Computed values

Task: estimate the MACE-MPA-0 (machine-learned potential) result for Zr4Co4AlIn in C2/m.
Answer: K0 132 GPa

Task: estimate the r²SCAN+D3(BJ) result for monoclinic InSeS in C2/m, no. 12.
Answer: calculated Eg^dir 0.907 eV

Q: What does r²SCAN+D3(BJ) give for monoclinic TiLa4PS2 in P2/m, no. 10?
A: The mean density of states in a window of roughly ±0.2 eV centred on EF is 0.646 states/eV per atom, the spin polarization P close to the Fermi level is 7.86 % and the largest single-site spin moment (m_max) is 2.151 μB.

Task: estimate the PBEsol result for rhombohedral Zn2Be2MgS5 in R3m, no. 160 (-3% equibiaxial strain in (10-10)).
Answer: volume per atom 17.2 A^3/atom

Q: What does PBEsol give for orthorhombic Au5Cr in Cmmm, no. 65 (uniaxial [010] strain of -1.2%)?
A: The mean density of states in a window of roughly ±0.2 eV centred on EF is 0.433 states/eV per atom, the spin polarization P close to the Fermi level is 4.38 %, the largest single-site spin moment (m_max) is 3.367 μB, the energy relative to the unstrained structure is 0.316 meV/atom and the uniaxial stress (tension positive) is -0.562 GPa.

Q: What does r²SCAN give for orthorhombic Ge5Si4C in Imm2, no. 44 (at 2.5 GPa)?
A: The maximum first-shell bond length around germanium is 2.381 Å and the volumetric strain is -2.506 %.

Task: estimate the r²SCAN result for rhombohedral BiFe2CaO6 in R3, no. 146 (spin-polarized, FM).
Answer: a-axis lattice constant 5.466 Å, cell length c 13.35 Å, volumetric mass density 6.588 g/cc and average nearest-neighbor distance ⟨dNN⟩ 2.017 Å

Q: What does r²SCAN0 give for cubic SnMg6O8 in Fm-3m, no. 225 (-0.75% equibiaxial strain in (001))?
A: The calculated bandgap is 6.84 eV.

Task: estimate the MACE-MPA-0 (machine-learned potential) result for RuFeP4 in P2/m (+2% biaxial strain in the (001) plane).
Answer: energy relative to the unstrained structure 12.60 meV/atom and average of the two in-plane principal stresses (tension taken as positive) 7.045 GPa

Q: What does optB86b-vdW give for Ba3SrGe2O6 in P-3m1 (+2% biaxial strain in the (10-10) plane)?
A: The calculated bandgap is 2.18 eV.

Task: estimate the MACE-MPA-0 (machine-learned potential) result for monoclinic Ni2PtTiSi4 in Pm, no. 6 (remark: doubtful: it relaxed to a cell whose proportions differ from the given one's by over 8%).
Answer: formation energy per atom -0.50 eV/atom

Task: estimate the HSE06 result for monoclinic B6P5As in Cm, no. 8.
Answer: calculated Eg^dir 2.072 eV and harmonic mean of the directional hole effective masses 0.282 m_e

Task: estimate the PET-OMat-S (machine-learned potential) result for half-Heusler ErNiBi in F-43m.
Answer: volume per atom 22.3 A^3/atom

Q: What does PBEsol give for AlCoF6 in R-3?
A: The magnetic moment is 0.50 μ_B/atom.

Q: What does GW (G0W0@r²SCAN) give for monoclinic CaGe4O9 in C2, no. 5 (+1% equibiaxial strain in (010))?
A: The calculated bandgap is 5.70 eV.

Q: What does r²SCAN give for tetragonal La5CaS8 in I-4, no. 82?
A: The volume per atom is 23.8 A^3/atom.